1. Sr2PtAg3Sn4 (space group P-4m2): r2SCAN width of the photon-energy range with hyperbolic dispersion 0.00 eV, average interband contribution to Im(ε) in the 800–2500 nm range 30
2. CaPd (space group Cmcm): r2SCAN width of the photon-energy range with hyperbolic dispersion 0.00 eV, average interband contribution to Im(ε) in the 800–2500 nm range 32
3. LaAgZn11 (space group C2/m): r2SCAN width of the photon-energy range with hyperbolic dispersion 0.00 eV, average interband contribution to Im(ε) in the 800–2500 nm range 52
4. C14 YMg2: r2SCAN width of the photon-energy range with hyperbolic dispersion 0.00 eV, average interband contribution to Im(ε) in the 800–2500 nm range 39
5. ScMgCu2Ga2 (space group P-3m1): r2SCAN width of the photon-energy range with hyperbolic dispersion 0.00 eV, average interband contribution to Im(ε) in the 800–2500 nm range 22
6. CaMgPd2In4 (space group Amm2): r2SCAN width of the photon-energy range with hyperbolic dispersion 0.00 eV, average interband contribution to Im(ε) in the 800–2500 nm range 38
7. Rb2Zn3ScF12 (space group R-3m): r2SCAN width of the photon-energy range with hyperbolic dispersion 0.58 eV, average interband contribution to Im(ε) in the 800–2500 nm range 1.5
8. MgCuGe (space group I4/mmm): r2SCAN width of the photon-energy range with hyperbolic dispersion 0.00 eV, average interband contribution to Im(ε) in the 800–2500 nm range 38